First-principles data

The O–La complex (O_i–La_Al) in alpha-aluminium oxide (charge +1, spin 1/2, about C1 symmetry, nucleus: O with 1 O at 1.32 Å, 2 Al at 1.89 to 2.09 Å and 1 La at 2.61 Å, 1.32 Å from the atom with the most spin) was studied in HSE, where its p-orbital spin population in the atom's PAW sphere equals 0.255 electrons. Within rev-vdW-DF2//r2SCAN+rVV10, the reaction HF(g) → F(surface) + 1/2 H2(g) on initially clean Au(100) after adsorption of 8.9 F atoms per nm² (1.34 nm² cell) (remark: r2SCAN+rVV10 missed its lab check; a rebuilt layer, which a real surface needn't reach) is found to have a mean reaction energy between zero coverage and this coverage of 0.95 eV. Within ωB97M-V//r2SCAN+rVV10, the reaction O-Mn(C5H5)* + H2S → O-Mn(SH)* + CpH (co-reactant's ligand exchange; following O-H* + MnCp2 → O-Mn(C5H5)* + CpH; the grafted Mn is bonded to one O and one OH of the surface) on α-cristobalite SiO2(101) terminated by 4.9 non-geminal single silanol groups per nm² (1.63 nm² cell) (remark: not checked against measurements; the reference surface isn't in its lowest form; the reference surface relaxed to a lower form) is found to have an adsorption energy before reaction (negative if bound) of -0.53 eV, a reaction energy after desorption of the gaseous product, relative to the separated reactants of -0.06 eV, a reaction energy to the adsorbed product state, referenced to the separated reactants, before desorption of -0.87 eV and a desorption energy of the gaseous product of 0.81 eV. Within optB88-vdW on rev-vdW-DF2 geometries, an ordered monolayer of the thiol C10H5F17S (R-SH → RS* + H*, R = 1H,1H,2H,2H-perfluorodecyl, H* on a surface anion) on bare GaN(10-10) surface (2.43 molecules per nm², 2 per cell) (remark: this kind of calculation missed its lab check; such changes were mostly too negative) is found to have a coating-induced vacuum level shift without band bending of 0.21 eV. the gas-phase formation of NbH4Cl and BH2Cl from NbH3Cl2 and BH3 via ligand exchange was studied in PW6B95-D3(BJ)//ωB97X-D3(BJ) (remark: not checked against measurements), where its ΔH of reaction at 298 K equals 110.5 kJ/mol. In-As bond breaking by H2O in the water-solvated In(OH)2(H2O)-AsH2 cluster model of InAs (2 further explicit waters, in pure water, hydrolysis) was studied in LC-ωPBE-D3(BJ)/SMD//B3LYP-D4 (remark: this method missed its lab check; includes the metal's uptake of water; the metal may hold too few waters), where its ΔGRC relative to isolated reactants (T = 25 °C) equals -2.8 kJ/mol, its ΔG(TS1) relative to reactants at infinite separation, 3 H transfers, 25 °C equals 85.2 kJ/mol, its Gibbs free energy of the intermediate (bond intact, no new ligand other than water on the metal) relative to the separated reactants at 25 °C equals 37.9 kJ/mol, its Gibbs free energy change ΔG on going from the separated reactants to the second TS (In–As scission) at 25 °C equals 48.2 kJ/mol and its Gibbs free energy of the product complex relative to the separated reactants at 25 °C equals 41.8 kJ/mol. Within r²SCAN, the Si_Mo–Cl_Mo defect pair in cubic Mo (molybdenum) (Im-3m) (108-site supercell, 3.15 Å apart, on lattice sites 2.73 Å apart, sharing no host neighbours) (remark: this method missed its lab check on indium's pairs in Cu and Ag; may not be converged with the k-mesh) is found to have an Eb (positive if bound) of 0.052 eV. The N–La complex (N_O–La_Zr) in monoclinic zirconium oxide (charge 0, at a 4-fold site of O, C1 symmetry, local vibrational mode: the only one, mainly a stretch of O-N) was studied in HSE06 at r2SCAN's lattice (remark: its lab check passed, but had no case like this; may lie within the host's longitudinal optical band), where its harmonic wavenumber equals 895 cm-1. Within r2SCAN + T-matrix and Boltzmann transport, Fe substituting for Si (Fe_Si) in 4H-silicon carbide (4H polytype, hexagonal (h) Si site, charge +2, 2 unpaired electrons, no free-carrier scattering, 1e20 defects/cm³, averaged over directions) (remark: this method missed its lab check on dopants that give free carriers; the defect's scattering is probably a little low; leaves out scattering by the defect's spin or reorientation) is found to have a κL (300 K, defect IFC perturbation only) of 308 W/(m·K). Within RPBE on rescaled r2SCAN geometries, Cl in an interstitial position (Cl_i) in tetragonal AlTiN2 (I41/amd) (most stable site, Cl taken from Cl2 gas) (remark: not checked against measurements; the small cell strains the interstitial, raising its energy) is found to have a heat of solution without zero-point correction of 7.24 eV and a dissolution energy with r2SCAN zero-point correction of 7.29 eV. Within HSE, W substituting for Ga (W_Ga) in monoclinic gallia (charge +1, spin 1, on the Ga site with 6 O at a mean 2.00 Å, about C1 symmetry, nucleus: W with 6 O at 1.95 to 2.11 Å, part of the defect and with the most spin) (remark: transition-metal guests' couplings missed their lab check; the orbital term is left out, and may be large; the isotropic part lacks core polarization; in a test radical the isotropic part was over 25% off the all-electron value) is found to have an axial hyperfine parameter b for ¹⁸³W (with A∥ = a + 2b) of 17.0 MHz. the gas-phase dissociative electron attachment e⁻ + AsH(NEtMe)2 → AsH(NEtMe) + NEtMe⁻ was studied in ωB97M-V//ωB97X-D3(BJ) (remark: not checked against measurements), where its thermodynamic threshold energy at 0 K equals 1.69 eV. A Ga atom (bonded to 4 O; 3.95 Å from the defect) at an O vacancy (charge 0; the missing O was bonded to 1 In and 2 Ga; nearest metals Ga at 1.3 Å, Ga at 1.4 Å, In at 2.6 Å, Ga at 3.3 Å and In at 3.7 Å) in amorphous In-Ga oxide (In:Ga = 1:5) was studied in LAK on r2SCAN geometries (remark: such values missed their lab check; a learned potential made the glass), where its ⁷¹Ga quadrupole coupling C_Q (eQV_zz/h) equals 24.8 MHz. A C atom (bonded to O and Co; one of 3 alike) of intact adsorbed Co(CO)3(NO) on amorphous HfO2 with a surface OH density of 6.7 nm⁻² (coverage 0.84 per nm²) was studied in r2SCAN on r2SCAN+rVV10 geometries (remark: one small patch, and a learned potential made the glass), where its peak-to-peak variation of the initial-state carbon 1s shift among like atoms equals 0.16 eV. the decomposition of adsorbed MoO2 to adsorbed MoO and adsorbed O on silicon-terminated Mo3Si(110) with 14.8 preadsorbed silicon atoms per square nanometer (1.35 nm² cell) was studied in r2SCAN+rVV10//rev-vdW-DF2 (remark: the same calculation in rev-vdW-DF2 missed its lab check on clean surfaces' barriers; the layer has a lower arrangement that the search missed; the saddle has no imaginary mode on a rigid slab; the surface itself rearranges; a lower path, on which other bonds change too, may exist; the barrier may be too low, as DFT didn't follow the whole path), where its ETS(covered) − ETS(clean), both relative to the gas phase equals -0.33 eV. Al on Si's site next to B on Si's site in Si2N2O (Cmc21) (charge 0, spin 1, about C1 symmetry, nucleus: B with 1 O at 1.44 Å and 3 N at 1.54 to 1.66 Å, part of the defect, 1.58 Å from the atom with the most spin) was studied in HSE (remark: in a test radical the isotropic part was over 25% off the all-electron value), where its ¹¹B Fermi contact term A_iso equals -16.7 MHz and its axial part b of the boron-11 hyperfine tensor (where A∥ = a + 2b) equals 1.03 MHz.